Computed values

RPBE ΔSCF on r²SCAN+rVV10 geometries run on O-terminated TiN(111) (1 ML of O on the sites of the next N layer, with H on one third of the O atoms), N atom (in H5N2, which has no bond to the surface; bonded to 3 H and N; donating 2 H bonds to O) of reacted N2H4 (turned into H5N2 (with H from the slab, with no bond to the surface)), θ = 1.08 nm⁻² (remark: its lab check passed, but had no case like this; an idealized termination; other products may be lower; a charge-transfer final state, so the main line may lie higher) finished: core-level N 1s binding energy (from the Fermi level, calibrated to one measured line) = 402.84 eV, core-level N 1s binding-energy shift (relative to the substrate's own line) = 5.62 eV